Computed values

## CuAg4 in C2/m
DFT-r2SCAN results
shortest Cu–Cu distance: 2.46 Å
Cu–Ag nearest-neighbor distance: 2.67 Å
shortest Ag–Ag distance: 2.88 Å